Simulation summary

| formula | symmetry | system | functional | remark | result |
|---|---|---|---|---|---|
| α-alumina | - | copper incorporated on the aluminum sublattice, total spin moment of 1 μB in the -1 charge state and 0 μB in the -2 charge state | DD-r2SCAN | such values missed their lab check | spectral width of the emission at T = 0 K (e⁻ capture, initial q = -1) 0.64 eV; full width at half maximum of the emission band at 0 K for hole capture at charge -2 0.62 eV |
| monoclinic HfO2 | P21/c | C on O's site next to La on Hf's site, on the O site with 4 Hf neighbours at a mean 2.20 Å, net spin 1 μB at charge 0 and 0 μB at charge -1 | HISS | the host also self-traps holes; such values missed their lab check | full width at half maximum of the emission band at 0 K for hole capture at charge -1 0.54 eV |
| silicon | - | substitutional nitrogen dopant adjacent to a substitutional aluminum dopant, total spin moment of 0 μB in the 0 charge state and 1 μB in the -1 charge state | hybrid DFT (HSE06) | such values missed their lab check | full width at half maximum of the emission band at 0 K for hole capture at charge -1 0.11 eV |
| wurtzite AlN | P63mc | Ir on Al's site, net spin 2 μB at charge -2 and 1 μB at charge -3, in a metastable form at charge -3 | hybrid DFT (HSE06) | such values missed their lab check | full width at half maximum of the emission band at 0 K for hole capture at charge -3 0.44 eV |
| β-gallium oxide | C2/m, no. 12 | oxygen-site vacancy adjacent to calcium incorporated on the gallium sublattice, CN(O site) = 3 Ga at 1.91 Å on average, CN(Ga site) = 6 O at 2.00 Å on average, total moment 0 μ_B in the +1 charge state and 1 μ_B in the 0 charge state | DFT (r2SCAN) | one charge is never the lowest (negative U); one vibration describes it poorly; the host also self-traps holes; such values missed their lab check | full width at half maximum of the emission band at 0 K for hole capture at charge 0 0.46 eV |
| beta-Si3N4 | P63/m | C on Si's site next to C on Si's site, net spin 1 μB at charge +1 and 0 μB at charge 0, in a metastable form at charge 0 | DD-r2SCAN | the pair isn't bound at some charges; such values missed their lab check | spectral width of the emission at T = 0 K (e⁻ capture, initial q = +1) 0.73 eV; full width at half maximum of the emission band at 0 K for hole capture at charge 0 0.73 eV |
| indium phosphide | - | rhodium incorporated on the indium sublattice, total spin moment of 0 μB in the +2 charge state and 1 μB in the +1 charge state | DD-r2SCAN | such values missed their lab check | spectral width of the emission at T = 0 K (e⁻ capture, initial q = +2) 0.14 eV |
| alpha-quartz silica | - | carbon incorporated on the oxygen sublattice adjacent to arsenic incorporated on the silicon sublattice, total spin moment of 1 μB in the 0 charge state and 0 μB in the -1 charge state | hybrid DFT (HSE06) | it has rearranged away from the named sites; such values missed their lab check | spectral width of the emission at T = 0 K (e⁻ capture, initial q = 0) 0.63 eV; full width at half maximum of the emission band at 0 K for hole capture at charge -1 0.63 eV |